crystal  symmetry  system  functional  result
Be2TeSe  P-4m2  (110) surface, ending in half a plane of Be over TeSe  r2SCAN  outer atoms move out from slab middle (Be) -1.70 Å
CuMgVO4  No. 63  (0 1 0)-oriented surface, top layer 2 O, then Cu  r2SCAN  outer atoms move out from slab middle (O) 0.04 Å
HgCd3Te4  I-42m  (001) surface, ending in half a plane of Cd over 2 Te  r²SCAN+rVV10  outer atoms move out from slab middle (Cd) -1.50 Å
C15 NbCr2  -  (1 1 0)-oriented surface, top layer half a plane of Cr, then NbCr  r2SCAN  outer atoms move out from slab middle (Cr) -0.27 Å
InAlN2  Pna21  (010) surface, ending in N over InAl  r2SCAN  outer atoms move out from slab middle (N) -0.01 Å
Bi2O(SO4)2  No. 2  (0 1 0)-oriented surface, top layer O, then half a plane of O, half a plane of O and Bi  r2SCAN  outer atoms move out from slab middle (O) 0.21 Å
MnRu6Si5  No. 65  (0 1 0)-oriented surface, top layer Ru2Si2, then MnRu2Si  r2SCAN  outer atoms move out from slab middle (Ru) -0.10 Å
La3Ga4Al2  C2/m  (001) surface, ending in Ga over La  r2SCAN  outer atoms move out from slab middle (Ga) -0.27 Å
LaMg2NbN4  No. 31  (2 3 0)-oriented surface, top layer half a plane of La2Mg4Nb2N6, then N  r2SCAN  outer atoms move out from slab middle (N) -0.09 Å; outer atoms move out from slab middle (Nb) -0.01 Å; outer atoms move out from slab middle (Mg) -0.28 Å; outer atoms move out from slab middle (La) 0.11 Å
S-phase MgCuAl2  -  (0 0 1)-oriented surface, top layer half a plane of MgCu, then Al  r2SCAN  outer atoms move out from slab middle (Mg) -0.24 Å; outer atoms move out from slab middle (Cu) -0.22 Å
SrAu3Al2  Pnma  (100) surface, ending in Au over Sr  r2SCAN  outer atoms move out from slab middle (Au) -0.19 Å
ordered ZnSn0.5Si0.5As2  No. 121  (1 0 1)-oriented surface, top layer half a plane of Sn, then As  r2SCAN  outer atoms move out from slab middle (Sn) -0.54 Å